Calculated properties

Sc2Ge2Se5 (space group Cm, No. 8) was studied in OFR2 (remark: doubtful: it includes the strain energy of another functional's geometry), where its energy of formation equals -1.06 eV/atom.
MnAl6Si2 (space group P-62m) was studied in PBEsol, where its energy of formation equals -0.08 eV/atom.
Within HSE06, ordered Pb2SnSTe1.5Se0.5 (space group Amm2, No. 38) is found to have an energy of formation of -0.38 eV/atom.
Sc2Mn2CoAl (space group C2/m, No. 12) was studied in PET-OMat-S (machine-learned potential), where its energy of formation equals -0.31 eV/atom.
Cu2HgSiS3Se (space group Cm) was studied in HSE06, where its energy of formation equals -0.50 eV/atom.
Within PET-OMat-S (machine-learned potential), La3Pt3Ni (space group Imm2, No. 44) is found to have an energy of formation of -0.98 eV/atom.
LuHOSe (space group P21/m) was studied in AM05 (remark: doubtful: it includes the strain energy of another functional's geometry), where its energy of formation equals -1.96 eV/atom.
Ba2SrMgSi2 (space group Pmc2_1, No. 26) was studied in optB88-vdW (remark: doubtful: it includes the strain energy of another functional's geometry), where its energy of formation equals -0.51 eV/atom.
Within r2SCAN+D3(BJ), MgAlGaSnAs4 (space group I-4, No. 82) (remark: doubtful: it includes the strain energy of another functional's geometry) is found to have an energy of formation of -0.45 eV/atom.
A 2D slab of HfPtSe2Te2 (space group Cm, No. 8) (1 ML) was studied in r2SCAN+D3(BJ), where its energy of formation equals -0.71 eV/atom.
Within PBEsol, CrPt12Pd3 (space group P4/mmm) is found to have an energy of formation of -0.09 eV/atom.
Within PBEsol, InGa3Al2P6 (space group Pmm2, No. 25) is found to have an energy of formation of -0.42 eV/atom.
Within PBEsol, Sn5BiSe6 (space group C2/m, No. 12) is found to have an energy of formation of -0.40 eV/atom.
Within optB88-vdW, a 2D slab of WReSeS3 is found to have an energy of formation of -0.56 eV/atom.
Y2Pd6Sb3 (space group P-62m, No. 189) was studied in r2SCAN+SOC, where its energy of formation equals -0.72 eV/atom.
Within PBEsol, SrCuInSeS2 (space group Cmc2_1, No. 36) is found to have an energy of formation of -0.97 eV/atom.